crystal & symmetry & case & functional & remark & formation energy with Fermi level in mid gap [eV] \\
\hline
Hg2GeO4 & Fddd & La on Hg's site, in equilibrium with the phases into which the crystal would decompose & r²SCAN+rVV10 with HSE06 band edges & further charges may be stable & 0.06 \\
scandium niobium oxide Sc$_{11}$Nb$_3$O$_{24}$ & P1 & Nb-on-Sc antisite defect, site 1a at 0.51 0.51 0.5, in the growth that favours it most & r²SCAN with HSE06 band edges & further charges may be stable & -2.71 \\
zinc hexafluorostannate & R$\bar{3}$ & Zn self-interstitial, in the growth that favours it most & r²SCAN with HSE06 band edges & further charges may be stable & -1.07 \\
mercury cadmium oxide HgCdO$_2$ & R$\bar{3}$m & Hg self-interstitial, in equilibrium with the phases into which the crystal would decompose & r²SCAN with HSE06 band edges & further charges may be stable & 2.17 \\
ordered Ba$_{0.5}$Ca$_{0.5}$O & Pnma, no. 62 & K incorporated on the Ba sublattice, at the allowed chemical potentials that minimize its formation energy & r²SCAN with HSE06 band edges & - & -0.69 \\
strontium metavanadate & C2/m & Cr incorporated on the vanadium sublattice, in the growth that favours it most & r²SCAN with HSE06 band edges & The perfect crystal gains by a distortion that a defect or a carrier set off in another calculation, so it is probably unstable at 0 K, and these numbers are for the undistorted form & 1.47 \\
BaTe4O9 & C2/c & V on Te's site, site 8f at 0.11 0.17 0.28, in the growth that favours it most & r²SCAN with HSE06 band edges & - & 1.26 \\
Ba4La3F17 & P1 & O on F's site, site 1a at 0.06 0.29 0.96, in the growth that favours it most & r²SCAN with HSE06 band edges & - & 0.65 \\
WO3 & P-421m & Cl on O's site, site 4e at 0.24 0.74 0.51, in the growth that favours it most & r²SCAN with HSE06 band edges & further charges may be stable; The perfect crystal gains by a distortion that a defect or a carrier set off in another calculation, so it is probably unstable at 0 K, and these numbers are for the undistorted form & -0.36 \\
calcium palladium oxide Ca$_2$PdO$_4$ & Pbam & vanadium incorporated on the Pd sublattice, in equilibrium with the phases into which the crystal would decompose & r²SCAN with HSE06 band edges & further charges may be stable & 1.41 \\
Zn$_4$Se$_3$S & P$\bar{4}$3m & Mn incorporated on the Zn sublattice, in the growth that favours it most & r²SCAN with HSE06 band edges & - & 0.18 \\
BaGeOF$_4$ & Pbcm & Sb incorporated on the Ge sublattice, in the growth that favours it most & r²SCAN with HSE06 band edges & - & 0.47 \\